Calculated properties

compound	case	functional	remark	ΔE vs. Pca2_1 [meV per formula unit]
Ce-doped t-HfO2 (P42/nmc, 12.5% Ce on cation sites)	stress-free, one quasi-random Hf28Ce4O64 cell	r2SCAN+rVV10	this method missed its lab check; the tetragonal cell is distorted, and is tetragonal only on average	40.4
Ti-doped t-ZrO2 (P42/nmc, 9.38% Ti on cation sites)	stress-free, one quasi-random Zr29Ti3O64 cell	r2SCAN+rVV10	this method missed its lab check	8.7
La-doped monoclinic HfO2 (P21/c) with La on 18.8% of cation sites and charge-compensating vacancies on 4.69% of O sites	stress-free, one quasi-random Hf26La6O61 cell	HSE06 on r2SCAN+rVV10 geometries	not checked against measurements; the polar phase is strongly distorted	-7.5
monoclinic (P21/c) Hf0.5Zr0.5O2 with uncompensated vacancies on 3.12% of the O sites	stress-free, one quasi-random Hf16Zr16O62 cell	r2SCAN+rVV10	not checked against measurements	-28.8
antipolar orthorhombic (Pbca) ZrO2 with Bi on 6.25% of the cation sites and compensating vacancies on 1.56% of the O sites	stress-free, one quasi-random Zr30Bi2O63 cell	DFT-PBEsol	not checked against measurements	-5.5
t-Hf0.5Zr0.5O2:Er (P42/nmc) with 18.8% Er on the cation sublattice and 4.69% charge-compensating V_O on the O sublattice	stress-free, one quasi-random Hf13Zr13Er6O61 cell	DFT-PBEsol	the same calculation in r2SCAN+rVV10 missed its lab check; the polar phase is strongly distorted; a more distorted form of the stress-free polar phase is lower; the tetragonal cell is distorted, and is tetragonal only on average; nearer to cubic than to tetragonal	-65.8
Be-doped monoclinic ZrO2 (P21/c) with Be on 6.25% of cation sites and charge-compensating vacancies on 3.12% of O sites	stress-free, one quasi-random Zr30Be2O62 cell	HSE06 on r2SCAN+rVV10 geometries	not checked against measurements	-71.0
aluminum–germanium co-doped tetragonal ZrO2 (P42/nmc), on 12.5% and 6.25% of cation sites respectively, with 3.12% of O sites vacant as compensation	stress-free, one quasi-random Zr26Al4Ge2O62 cell	DFT-PBEsol	the same calculation in r2SCAN+rVV10 missed its lab check; the polar phase is strongly distorted; the tetragonal cell is distorted, and is tetragonal only on average	-103.2
t-HfO2:B (P42/nmc) with 6.25% B on the cation sublattice and 1.56% charge-compensating V_O on the O sublattice	stress-free, one quasi-random Hf30B2O63 cell	DFT-PBEsol	the same calculation in r2SCAN+rVV10 missed its lab check; the tetragonal cell is distorted, and is tetragonal only on average	15.1
orthorhombic antipolar HfO2 (space group No. 61, Pbca) containing indium on 3.12% and tantalum on 3.12% of its cation sites	stress-free, one quasi-random Hf30InTaO64 cell	HSE06 on r2SCAN+rVV10 geometries	not checked against measurements	-13.1
titanium-doped Hf0.5Zr0.5O2, monoclinic P21/c polymorph, 12.5% cation-site doping	stress-free, one quasi-random Hf14Zr14Ti4O64 cell	DFT-PBEsol	not checked against measurements	-62.4
antipolar orthorhombic Hf0.5Zr0.5O2 (space group Pbca) with an anion-site N fraction of 3.12% and a compensating O-site vacancy fraction of 1.56%	stress-free, one quasi-random Hf16Zr16O61N2 cell	DFT-r2SCAN	not checked against measurements	-9.9